Simulation summary

With r2SCAN meta-GGA, we obtain for Au3TaS2Te2 in Cmm2 (-1.6% biaxial strain in the (010) plane) a hole mass (harmonic mean over directions) of 0.337 m_e, an energy relative to the unstrained cell of 3.447 meV/atom and a mean in-plane stress, positive in tension of -1.261 GPa.
Calculations on ordered Sn0.5Si0.5O2 in Cmmm (strained +4.5% in shear between [001] and [010]) with r2SCAN meta-GGA yield a hole mass (harmonic mean over directions) of 1.367 m_e, an energy relative to the unstrained cell of 5.297 meV/atom and a shear stress of 3.829 GPa.
With DFT (PBEsol), we obtain for Li4ZrTiSi2O10 in P4mm (+1.2% biaxial strain in the (001) plane) a lattice constant a of 6.669 Å, a lattice constant c of 4.282 Å, a density of 3.339 g/cm³, a mean distance to the nearest neighbour of 1.773 Å, a shortest distance from Ti to its first shell of neighbours of 1.706 Å and a longest distance from Ti to its first shell of neighbours of 1.706 Å.
With r2SCAN meta-GGA, we obtain for ZrTi2VSi4 in Pmmm (P = 5 GPa) a density of states within about 0.2 eV of the Fermi level of 0.505 states/eV per atom.
With PET-OMat-S (machine-learned potential), we obtain for PbSnSSe in Pmm2 a volume of 28.2 Å³/atom.
With DFT (PBE), we obtain for Cs4WTeO6 in P3 (+4.5% shear strain between [1-100] and [11-20]) (remark: doubtful) a hole mass (harmonic mean over directions) of 1.282 m_e.
Calculations on MnAl2B6 in R-3m with DFT (PBE) yield a magnetic moment of 0.11 μB/atom.
Calculations on Cr3Si-type Ta3Si with r2SCAN meta-GGA (remark: without LO-TO splitting) yield a highest zone-center phonon of 264 cm-1.
Calculations on ordered Al0.625Ga0.375N in P-4 (-3.6% isotropic strain within the (100) plane) with PBE+D4 yield a computed band gap of 3.22 eV.
With WC, we obtain for AgCuPdBi in F-43m (remark: without LO-TO splitting) a highest zone-center phonon of 138 cm-1.
Calculations on Hf2Ti3O10 in R-3m (on the lattice of Hf2Zr3O10) with WC yield a computed smallest direct gap of 1.391 eV.
With DFT (PBEsol), we obtain for NaScHf2O6 in Pmm2 (P = 1.5 GPa) an electron effective mass of 0.78 m_e.
With DFT (PBE), we obtain for RuSi2 in Fm-3m (in the unit cell of CoSi2) a lowest optical phonon at the zone centre (negative if imaginary) of 376.2 cm⁻¹.
With DFT (PBEsol), we obtain for FeB-type YNi in Pnma (at 2.5 GPa) a longest distance from Y to its first shell of neighbours of 2.869 Å and a change in volume of -2.845 %.
With r2SCAN meta-GGA, we obtain for zavaritskite (BiOF) a formation energy of -1.97 eV/atom.
With DFT (PBEsol), we obtain for SnGeSSe in R3m a lattice constant a of 3.980 Å, a lattice constant c of 19.93 Å, a density of 5.511 g/cm³ and a mean distance to the nearest neighbour of 2.728 Å.